Calculated properties

compound; case; method; mean Bader charge of Ba [e]; mean Bader charge of Hf [e]; mean Bader charge of Zr [e]; mean Bader charge of O [e]
Ba-doped antipolar orthorhombic Pbca Hf₀.₅Zr₀.₅O₂ with 3.12% Ba on the cation sites and 1.56% charge-compensating O vacancies on the O sites; coherent with the (111) plane of the polar phase at -1% biaxial strain, in its own most stable orientation, one SQS supercell (Zr₁₆Hf₁₅BaO₆₃); r2SCAN+rVV10; 1.53; 2.72; 2.68; -1.35